{"formula": "KAuC₂", "sg": "No. 123", "xc": "DFT (PBEsol)", "Voigt–Reuss–Hill shear modulus [GPa]": 19.69, "Hill-averaged Young's modulus [GPa]": 50.68, "second-order elastic constant C11 [GPa]": 27.48, "second-order elastic constant C12 [GPa]": 14.29, "second-order elastic constant C13 [GPa]": 1.02, "second-order elastic constant C33 [GPa]": 446.9}
{"formula": "Nb₂VWC₃", "sg": "No. 160", "xc": "PET-MAD-S 1.6 (machine-learned potential)", "Voigt–Reuss–Hill shear modulus [GPa]": 84.97, "Hill-averaged Young's modulus [GPa]": 227.5, "second-order elastic constant C11 [GPa]": 418.8, "second-order elastic constant C12 [GPa]": 143.7, "second-order elastic constant C13 [GPa]": 163.3, "second-order elastic constant C33 [GPa]": 343.9}